Within r²SCAN, Ta2FeCoRh2Zn2 [P-4m2] is found to have a cell volume per atom of 13.8 Å³/atom.
Within r²SCAN, CaLaMgAg [F-43m] is found to have a cell volume per atom of 28.6 Å³/atom.
Within r²SCAN, tetragonal Nb<sub>4</sub>Zn<sub>5</sub> [I4/mmm, #139] is found to have a cell volume per atom of 16.0 Å³/atom.
Within r²SCAN, tetragonal Ag<sub>2</sub>InTeSe<sub>4</sub> [I-4m2, #119] is found to have a cell volume per atom of 23.2 Å³/atom.